Calculated properties

Calculations on the band of the symmetric C-H stretch of CH3 bonded to C (4 modes per cell) at the reacting site after the step Hf(NEtMe)4 → Hf(NEtMe)3* + NEtMe* on bare α-quartz SiO2(0001), closed by siloxane bridges (simulation cell of 1.4 nm²) with r2SCAN+rVV10 (remark: such values missed their lab check in r2SCAN+rVV10; the product may have lower forms) yield a minimum harmonic wavenumber among the band's modes of 3006 cm-1 and a harmonic vibrational frequency of the band's highest mode of 3034 cm-1.